DFT results

Calculations on monoclinic NdTbCl3 (C2/m) with r2SCAN+rVV10 yield a first-neighbor distance r(Tb–Cl) of 2.75 Å and a first-neighbor distance r(Nd–Cl) of 2.78 Å.
With r2SCAN, we obtain for monoclinic Sc5Ge4 (C2/m) a partial DOS of Sc 3d states at E_F per eV and Sc atom of 0.55, a partial DOS of Ge 4s states at E_F per eV and Ge atom of 0.007 and a partial DOS of Ge 4p states at E_F per eV and Ge atom of 0.12.
Calculations on BaAsS2 (P21/c) with r2SCAN+rVV10 yield an average net Bader charge per Ba atom of 1.50 e, an average net Bader charge per As atom of 0.49 e and an average net Bader charge per S atom of -1.00 e.
Calculations on orthorhombic Ti5Co (Cmcm) with r2SCAN yield a first-neighbor distance r(Ti–Co) of 2.38 Å and a distance between nearest titanium atoms of 2.58 Å.
Calculations on rhombohedral Li3Sc3SiS8 (R-3m) with HSE06 yield a calculated E_gap of 1.6 eV.
Calculations on NaYb(CO3)F2 (Pnma) with r2SCAN yield a total magnetic moment per atom of 0.1 μB per atom.
With r2SCAN+rVV10 shifted to the HSE06 gap, we obtain for orthorhombic C6H6N4NiS2 (P2_12_12_1) a static refractive index n(0) of 1.80, an electronic contribution to the dielectric constant of 3.24, a real refractive index (589 nm) of 1.84, a double refraction at long wavelengths of 0.145, an optical anisotropy Δn (589 nm) of 0.137 and an Abbe number V_d of 26.
With r2SCAN, we obtain for cubic NiSnGe (F-43m) a first-neighbor distance r(Ni–Ge) of 2.58 Å and a first-neighbor distance r(Ni–Sn) of 2.58 Å.
With r2SCAN+rVV10, we obtain for Ga2Se2S (Imm2) a ΔE(VB1–VB2) of 0.47 eV.
With r2SCAN, we obtain for Cu4GaP10 (R3m) a heat of formation of -0.1 eV/atom.
Calculations on monoclinic Fe2RhPt6 (C2/m) with r2SCAN (remark: metallic, and in good metals electrons carry most of the heat) yield a Pugh's ductility index (B/G) of 2.74, a speed of longitudinal sound waves of 4.54 km s⁻¹, a transverse acoustic velocity of 2.25 km s⁻¹, an average sound velocity of 2.52 km s⁻¹, a θ_D of 307 K and a glass limit of κ_lat of 0.84 W/m-K.
With r2SCAN, we obtain for orthorhombic La2MgRh2 (Immm) a heat of formation of -0.6 eV/atom.